At the r²SCAN level, CsSb [F$\bar{4}$3m] shows an average DOS within approximately ±0.2 eV of the Fermi level of 5.350 states/eV per atom, a mean carrier speed at the Fermi energy of 0.625 10⁵ m/s and a relative energy vs. the P212121 polymorph of 1282 meV per atom. According to r²SCAN, TiNbRu$_{4}$IrAl$_{3}$ [Amm2] (-0.75% biaxial strain parallel to (100)) (remark: doubtful) has an average DOS within approximately ±0.2 eV of the Fermi level of 0.345 states/eV per atom. At the vdW-DF-cx level, B1 LaTe shows an average DOS within approximately ±0.2 eV of the Fermi level of 0.659 states/eV per atom and a mean carrier speed at the Fermi energy of 6.960 10⁵ m/s. According to r2SCAN+rVV10, Ti$_{3}$WIrCu$_{5}$ [Amm2] (under 2 GPa pressure) has an average DOS within approximately ±0.2 eV of the Fermi level of 0.631 states/eV per atom. At the r²SCAN level, CoPdGe [P4/nmm] (on the lattice of IrPdGe) shows an average DOS within approximately ±0.2 eV of the Fermi level of 0.503 states/eV per atom, a spin polarization P close to the Fermi level of -60.24 % and a max. atomic spin moment m$_{s}$ of 1.272 Bohr magnetons. At the LDA level, B8 AlP (under biaxial strain of +1% in the (0001) plane, other dimensions fixed) shows an average DOS within approximately ±0.2 eV of the Fermi level of 0.160 states/eV per atom, a mean carrier speed at the Fermi energy of 6.185 10⁵ m/s, a strain energy of 2.590 meV per atom and a mean biaxial stress (tension positive) of 2.532 GPa. According to GGA-PBEsol, CuSnO$_{3}$ [R32] (under 5 GPa pressure) has an average DOS within approximately ±0.2 eV of the Fermi level of 0.499 states/eV per atom, a spin polarization P close to the Fermi level of -96.61 % and a max. atomic spin moment m$_{s}$ of 0.622 Bohr magnetons. According to vdW-DF-C09, WCo$_{7}$ [P4/mmm] has an average DOS within approximately ±0.2 eV of the Fermi level of 1.026 states/eV per atom, a spin polarization P close to the Fermi level of -47.81 % and a max. atomic spin moment m$_{s}$ of 1.769 Bohr magnetons. According to RPBE, La$_{2}$VAlO$_{6}$ [P4/mmm] has an average DOS within approximately ±0.2 eV of the Fermi level of 0.216 states/eV per atom and a spin polarization P close to the Fermi level of 82.54 %. At the LDA level, ScNbSe$_{4}$ [P$\bar{6}$m2] shows an average DOS within approximately ±0.2 eV of the Fermi level of 1.012 states/eV per atom. According to LDA, Lu$_{2}$PBi [R$\bar{3}$m] has an average DOS within approximately ±0.2 eV of the Fermi level of 0.336 states/eV per atom and a mean carrier speed at the Fermi energy of 5.456 10⁵ m/s. According to GGA-PBEsol, B2 CoTi [Pm$\bar{3}$m] has an average DOS within approximately ±0.2 eV of the Fermi level of 1.067 states/eV per atom, a mean carrier speed at the Fermi energy of 3.231 10⁵ m/s and a max. atomic spin moment m$_{s}$ of 0.812 Bohr magnetons.